Calculated properties

anatase TiO$_{2}$ supercell of 8 formula units with 4 O replaced by F and 1 Ti vacancy, relaxed to zero stress, lowest-energy configuration sampled / r2SCAN+rVV10 (remark: this method missed its lab check; these methods wrongly put other TiO2 phases below rutile) / relative energy (rutile = 0): 45.9 meV per formula unit
(Ga, H) co-doped anatase TiO$_{2}$ (1 Ga_Ti + 1 H_i in 16 f.u.), relaxed to zero stress, lowest-energy configuration sampled / PBEsol (remark: the same calculation in r2SCAN+rVV10 missed its lab check; the rutile cell can't hold a distortion that may lower it; these methods wrongly put other TiO2 phases below rutile) / relative energy (rutile = 0): -39.0 meV per formula unit
barium- and fluorine-doped TiO$_{2}$ anatase (1 Ba in place of titanium and 2 F in place of oxygen in 8 formula units), relaxed to zero stress, lowest-energy configuration sampled / r2SCAN+rVV10 (remark: this method missed its lab check; the rutile cell is partly reconstructed; these methods wrongly put other TiO2 phases below rutile) / relative energy (rutile = 0): -141.7 meV per formula unit
anatase TiO2 with 1 Te for Ti in 8 formula units, stress-free / r2SCAN+rVV10 (remark: this method missed its lab check; these methods wrongly put other TiO2 phases below rutile) / relative energy (rutile = 0): 38.4 meV per formula unit
α-PbO2-type TiO2 with 1 Sc for Ti and 1 F for O in 16 formula units, lowest arrangement found, stress-free / HSE06 on r2SCAN+rVV10 geometries (remark: the same calculation in r2SCAN+rVV10 missed its lab check; these methods wrongly put other TiO2 phases below rutile; the α-PbO2-type cell's phonons weren't tested) / relative energy (rutile = 0): -2.6 meV per formula unit
phosphorus- and nitrogen-doped TiO$_{2}$ anatase (2 P in place of titanium and 2 N in place of oxygen in 8 formula units), relaxed to zero stress, lowest-energy configuration sampled / PBEsol (remark: the same calculation in r2SCAN+rVV10 missed its lab check; the rutile cell is partly reconstructed; these methods wrongly put other TiO2 phases below rutile) / relative energy (rutile = 0): -91.2 meV per formula unit
anatase TiO$_{2}$ supercell of 16 formula units with 2 Ti replaced by Al and 1 O vacancy, relaxed to zero stress, lowest-energy configuration sampled / PBEsol (remark: the same calculation in r2SCAN+rVV10 missed its lab check; these methods wrongly put other TiO2 phases below rutile) / relative energy (rutile = 0): -24.5 meV per formula unit
8-formula-unit anatase TiO$_{2}$ supercell with 7 Ge substituted for Ti, single quasirandom atomic arrangement, relaxed to σ$_{ij}$ = 0 / LDA (remark: the same calculation in r2SCAN+rVV10 missed its lab check; these methods wrongly put other TiO2 phases below rutile) / relative energy (rutile = 0): 212.5 meV per formula unit